Simulation summary

1. ordered Na0.5Li0.5S (space group P3m1), (0001) plane strained biaxially by +1.5%, remaining dimensions unchanged: PBEsol (remark: doubtful: the differences between the cells may be largely numerical noise or rounding) conduction-band effective mass 0.53 m₀
2. TlBiI4 (thallium bismuth iodide) (space group Cmmm): PBE conduction-band effective mass 0.30 m₀